Computed values

Hf10VSb5 in I422, 121Sb Mössbauer spectrum / r2SCAN meta-GGA / mean isomer shift against InSb: 2.52 mm/s